- GeCu$_{2}$O$_{4}$ [#70]: HSE06 lowest ω$_{opt}$(Γ) (< 0 if imaginary) 117.0 cm^-1
- W2TiSiC4 [P3m1], +1% biaxial strain in the (0001) plane: PBEsol lowest ω$_{opt}$(Γ) (< 0 if imaginary) 64.24 cm^-1